Within DFT (PBEsol), H diffusion along the Σ3 (112)[1-10] symmetric tilt grain boundary in fcc Ir (remark: the same calculation in r2SCAN missed its lab check) is found to have a segregation energy from its most stable site in bulk Ir (negative if bound) of -0.63 eV. Within DFT (PBEsol), Th diffusion along the coincidence interface of Ir(111) with N-terminated wurtzite AlN(000-1) (matched at 4:3 surface cells, rotated by 30°, AlN strained by 1% and 1%) (remark: the same calculation in r2SCAN missed its lab check; an idealized interface) is found to have a segregation energy from its most stable site in bulk Ir (negative if bound) of -4.35 eV. Si diffusion along the coincidence interface of Ir(111) with Si-terminated 3C-SiC(111) (matched at 4:3 surface cells, rotated by 30°, SiC strained by 1.9% and 1.9%) was studied in r2SCAN meta-GGA (remark: this method missed its lab check; an idealized interface), where its segregation energy from its most stable site in bulk Ir (negative if bound) equals -0.68 eV. Re diffusing along the Ir(111)/TiN(111) CSL interface (Ti termination) (matched at 16:13 surface cells, rotated by 13.9°, TiN strained by 0.8% and 0.8%) was studied in DFT (PBEsol) (remark: the same calculation in r2SCAN missed its lab check; an idealized interface; metastable, as the host can rebuild around the defect; not relaxed in its magnetic state), where its segregation energy from its most stable site in bulk Ir (negative if bound) equals 0.15 eV.